Calculated properties

r2SCAN+rVV10 run on bare GaN(10-10), C atom (in C6O5W; bonded to O and W; one of 4 alike) of reacted W(CO)6 (split into C6O5W (on Ga and N) and O (on Ga)), coverage 1.01 per nm² (remark: other products may be lower) finished: length of the C–O bond = 1.14 Å, length of the C–W bond = 2.03 Å, height along the surface normal, measured from the adsorbate-free slab's topmost heavy atom = 3.3 Å
HSE06 at r2SCAN's lattice run on HZO in Pc, no. 7, C_{O}-La_{Zr} complex, polar orthorhombic phase, alternating Hf and Zr (001) planes, 0 charge state, 3-fold coordinated O site, C1 symmetry finished: bond length r(C–O) in the defect centre = 1.427 Å
r2SCAN+rVV10 run on bare Pnma-NiSi(010) (shortest cell edge along b), C atom (bonded to O and Cr, and to Si and Ni of the surface) of intact adsorbed Cr(CO)6, adsorbed at a surface density of 0.89 × 10¹⁴ per cm² (remark: the thin slab distorts; the surface is metastable, as it has a lower form; at best metastable, as a reacted form is lower) finished: length of the C–O bond = 1.37 Å, length of the C–Cr bond = 2.10 Å, distance from adsorbate C to the bonded surface Si atom = 1.88 Å, distance from adsorbate C to the bonded surface Ni atom = 2.04 Å, height along the surface normal, measured from the adsorbate-free slab's topmost heavy atom = 1.3 Å